First-principles data

crystal  space group  system  functional  remark  calculated lowest direct bandgap [eV]
smithsonite (ZnCO3)  R-3c  -3% biaxial strain in the (11-20) plane  PBE0  -  7.609
Ge  -  -  SCAN  doubtful: the gap is so narrow that the bands may be crossed or inverted  0.132
HfSrBaS4  P21/m  -  DFT (r2SCAN)  -  2.872
Sc2InAlN4  P3m1  at 12 GPa  DFT (r2SCAN)  -  1.561